DFT results

Task: estimate the HSE06 result for Co2SbAsO2 (P21).
Answer: wavenumber of the lowest-lying optical phonon at the Brillouin zone centre (negative if imaginary) 135.9 cm-1

Q: What does r2SCAN give for tetragonal ordered Rb0.5K0.5CaAs (P4mm, tetragonal)?
A: The wavenumber of the lowest-lying optical phonon at the Brillouin zone centre (negative if imaginary) is 47.26 cm-1, the average κL at room temperature is 1.284 W/(m·K), the κL (⊥ c, 300 K) is 1.576 W/(m·K), the κL,c(300 K) is 0.699 W/(m·K) and the isotopically pure lattice thermal conductivity κ_pure at room temperature, averaged over x, y and z is 1.298 W/(m·K).

Q: What does PET-OMat-S+D3(BJ) (machine-learned potential) give for tetragonal ordered CuIn0.5Ga0.5Se2 (I-4, tetragonal)?
A: The wavenumber of the lowest-lying optical phonon at the Brillouin zone centre (negative if imaginary) is 48.89 cm-1.

Task: estimate the PBEsol result for cubic ScIrRhGa (F-43m, cubic) (on the lattice of ScIrCoGa).
Answer: wavenumber of the lowest-lying optical phonon at the Brillouin zone centre (negative if imaginary) 186.9 cm-1

Task: estimate the PBEsol result for orthorhombic NbPt2 (Immm, orthorhombic).
Answer: wavenumber of the lowest-lying optical phonon at the Brillouin zone centre (negative if imaginary) 107.5 cm-1, electron-phonon interaction constant lambda 0.377 and electronic MFP λe (T = 300 K) 9.158 nm

Q: What does r²SCAN+D3(BJ) give for rhombohedral Rb3WO3F3 (R3, rhombohedral) (on the lattice of K3WO3F3)?
A: The wavenumber of the lowest-lying optical phonon at the Brillouin zone centre (negative if imaginary) is 48.68 cm-1, the one-third of the trace of the high-frequency dielectric tensor is 2.589, the zero-frequency electronic refractive index (directional average) is 1.609 and the ne − no is -0.065.

Task: estimate the PET-OMat-S (machine-learned potential) result for Ti2V3CN4 (P-6m2).
Answer: wavenumber of the lowest-lying optical phonon at the Brillouin zone centre (negative if imaginary) 116.3 cm-1

Task: estimate the r2SCAN result for rhombohedral Li4AuBr5 (R3m, rhombohedral).
Answer: wavenumber of the lowest-lying optical phonon at the Brillouin zone centre (negative if imaginary) -34.19 cm-1, one-third of the trace of the high-frequency dielectric tensor 3.168 and zero-frequency electronic refractive index (directional average) 1.780

Task: estimate the r2SCAN result for rhombohedral MgMnC2O6 (R-3, rhombohedral).
Answer: wavenumber of the lowest-lying optical phonon at the Brillouin zone centre (negative if imaginary) 177.6 cm-1

Q: What does HSE06 give for tetragonal Mn2CoZn (P4mm, tetragonal) (+1.5% biaxial strain in the (100) plane)?
A: The wavenumber of the lowest-lying optical phonon at the Brillouin zone centre (negative if imaginary) is 137.7 cm-1.

Task: estimate the HSE06 result for rhombohedral BaCoF6 (R-3m, rhombohedral).
Answer: wavenumber of the lowest-lying optical phonon at the Brillouin zone centre (negative if imaginary) 22.06 cm-1

Task: estimate the r2SCAN result for tetragonal Cu2AlBS4 (I-4, tetragonal) (+1.6% biaxial strain in the (001) plane, other dimensions held).
Answer: wavenumber of the lowest-lying optical phonon at the Brillouin zone centre (negative if imaginary) 86.92 cm-1

Task: estimate the LDA result for tetragonal ZnPbP2 (I-42d, tetragonal).
Answer: wavenumber of the lowest-lying optical phonon at the Brillouin zone centre (negative if imaginary) 64.77 cm-1

Q: What does PBEsol give for tetragonal InB4N5 (I-4m2, tetragonal)?
A: The wavenumber of the lowest-lying optical phonon at the Brillouin zone centre (negative if imaginary) is 130.1 cm-1, the one-third of the trace of the high-frequency dielectric tensor is 6.280 and the zero-frequency electronic refractive index (directional average) is 2.506.

Q: What does r²SCAN+D3(BJ) give for rhombohedral Sn3TeSe8 (R-3m, rhombohedral) (+1.5% shear strain between [11-20] and [0001])?
A: The wavenumber of the lowest-lying optical phonon at the Brillouin zone centre (negative if imaginary) is 55.75 cm-1.

Task: estimate the MACE-MPA-0 (machine-learned potential) result for tetragonal PtNiCuAl3 (P4mm, tetragonal).
Answer: wavenumber of the lowest-lying optical phonon at the Brillouin zone centre (negative if imaginary) 74.18 cm-1

Task: estimate the HSE06 result for Ag2CdSiSeTe3 (Cm) (-3.6% biaxial strain in the (100) plane, other dimensions held).
Answer: wavenumber of the lowest-lying optical phonon at the Brillouin zone centre (negative if imaginary) 20.62 cm-1

Q: What does PBEsol give for monoclinic ordered In0.75Ga0.25As0.75Sb0.25 (Pm, monoclinic) (+1.5% uniaxial strain along [001])?
A: The wavenumber of the lowest-lying optical phonon at the Brillouin zone centre (negative if imaginary) is 31.00 cm-1.

Task: estimate the PBEsol result for Heusler TiCo2Al (Fm-3m) (+1.2% biaxial strain in the (001) plane).
Answer: wavenumber of the lowest-lying optical phonon at the Brillouin zone centre (negative if imaginary) 215.8 cm-1

Task: estimate the PET-OMat-S+D3(BJ) (machine-learned potential) result for ScCuSSe (P3m1).
Answer: wavenumber of the lowest-lying optical phonon at the Brillouin zone centre (negative if imaginary) 94.68 cm-1, average κL at room temperature 2.424 W/(m·K), κL (⊥ c, 300 K) 2.696 W/(m·K), κL,c(300 K) 1.880 W/(m·K) and isotopically pure lattice thermal conductivity κ_pure at room temperature, averaged over x, y and z 2.435 W/(m·K)

Q: What does r2SCAN give for rhombohedral NaTaO3 (R-3, rhombohedral)?
A: The wavenumber of the lowest-lying optical phonon at the Brillouin zone centre (negative if imaginary) is 116.7 cm-1, the average κL at room temperature is 5.450 W/(m·K), the κL (⊥ c, 300 K) is 6.799 W/(m·K) and the isotopically pure lattice thermal conductivity κ_pure at room temperature, averaged over x, y and z is 5.452 W/(m·K).

Q: What does HSE06 give for TiPtAg (I4mm) (on the lattice of TiNiAg)?
A: The wavenumber of the lowest-lying optical phonon at the Brillouin zone centre (negative if imaginary) is 164.1 cm-1.

Task: estimate the SevenNet-0 (machine-learned potential) result for monoclinic Zr2FeGe (P21/m, monoclinic).
Answer: wavenumber of the lowest-lying optical phonon at the Brillouin zone centre (negative if imaginary) 88.11 cm-1

Q: What does PBEsol give for V2Pd (P4/nmm)?
A: The wavenumber of the lowest-lying optical phonon at the Brillouin zone centre (negative if imaginary) is 87.96 cm-1.

Q: What does PBEsol give for rhombohedral BaBiO3 (R-3)?
A: The wavenumber of the lowest-lying optical phonon at the Brillouin zone centre (negative if imaginary) is -36.64 cm-1.

Q: What does HSE06 give for cubic CdHe2HfF6 (Fm-3m, cubic)?
A: The wavenumber of the lowest-lying optical phonon at the Brillouin zone centre (negative if imaginary) is 49.41 cm-1.

Task: estimate the r2SCAN result for TaRh2 (Cmcm) (-3.6% biaxial strain in the (010) plane, other dimensions held).
Answer: wavenumber of the lowest-lying optical phonon at the Brillouin zone centre (negative if imaginary) 107.5 cm-1

Q: What does PBEsol give for BSiPN4 (R3) (+1.5% biaxial strain in the (10-10) plane)?
A: The wavenumber of the lowest-lying optical phonon at the Brillouin zone centre (negative if imaginary) is 211.7 cm-1, the one-third of the trace of the high-frequency dielectric tensor is 3.829 and the zero-frequency electronic refractive index (directional average) is 1.957.

Q: What does PBEsol give for monoclinic CuAlGaS3Br (Cm, monoclinic) (+1.5% shear strain between [001] and [010])?
A: The wavenumber of the lowest-lying optical phonon at the Brillouin zone centre (negative if imaginary) is 50.71 cm-1.

Task: estimate the HSE06 result for orthorhombic PtMn3B2 (Fmm2, orthorhombic).
Answer: wavenumber of the lowest-lying optical phonon at the Brillouin zone centre (negative if imaginary) -195.2 cm-1

Task: estimate the PET-OMAD-S (machine-learned potential) result for Al5N3P2 (R-3m).
Answer: wavenumber of the lowest-lying optical phonon at the Brillouin zone centre (negative if imaginary) 127.9 cm-1

Task: estimate the r2SCAN result for orthorhombic InNbO4 (Cmcm, orthorhombic).
Answer: wavenumber of the lowest-lying optical phonon at the Brillouin zone centre (negative if imaginary) 110.9 cm-1, average κL at room temperature 10.06 W/(m·K) and isotopically pure lattice thermal conductivity κ_pure at room temperature, averaged over x, y and z 10.07 W/(m·K)